{"compound": "tetragonal YTaIr2Al", "space_group": "I-4m2", "method": "DFT-r2SCAN", "principal EFG component Vzz at the Ir site [×10²¹ V/m²]": -23.4, "η of the EFG at Ir": 0.70, "absolute value of eQV_zz/h at the iridium nucleus [MHz]": 462, "frequency of the uppermost Ir NQR line [MHz]": 249}
{"compound": "tetragonal Ni2Pd9Zn", "space_group": "P4/mmm", "method": "DFT-r2SCAN", "spin polarization at EF [%]": -45}